Within PBE0-D3(BJ)//ωB97X-D3(BJ), the gas-phase dissociation GeMeF → GeMe + F (remark: not checked against measurements) is found to have a bond dissociation energy at 0 K of 5.31 eV.
Within r2SCAN-D4//ωB97X-D3(BJ), the gas-phase dissociation CoCp → Co + Cp (remark: not checked against measurements) is found to have a bond dissociation energy at 0 K of 2.87 eV.